{"formula": "freestanding (111)-oriented cubic Fm-3m ZrO₂ thin film with a thickness of 5 cation layers", "case": "O → NH substitution, 2 per 45 Å² on each side", "xc": "LDA on r²SCAN+rVV10 geometries", "remark": "not checked against measurements", "energy of the uncleaved crystal above the bulk monoclinic phase (space group P21/c) [meV per cation]": 94.9}